{"compound": "monoclinic gold indium germanide (Au4InGe)", "space_group": "C2/m, no. 12", "method": "r2SCAN", "gold 5d occupation number per atom": 9.7, "normalized first moment of the occupied Au 5d projected density of states about EF [eV]": -4.59, "indium 5s occupation number per atom": 1.5, "normalized first moment of the occupied In 5s projected density of states about EF [eV]": -5.26, "indium 5p occupation number per atom": 2.0, "normalized first moment of the occupied In 5p projected density of states about EF [eV]": -3.63}
{"compound": "monoclinic Ba2Mn(OH)6", "space_group": "P21/c, no. 14", "method": "r2SCAN+U", "antiferromagnetic ordering temperature [K]": 2.6, "mean-field transition temperature TMF [K]": 4.0, "TCW [K]": -7.8, "bandwidth of the spin-wave dispersion [meV]": 0.59, "maximum spin-wave velocity [km s⁻¹]": 0.39, "lowest magnon velocity [km s⁻¹]": 0.17}